DFT results

When LiHg3 [P63/mmc] is calculated with r2SCAN, the phonon-limited resistivity at 300 K is 29 μΩ cm.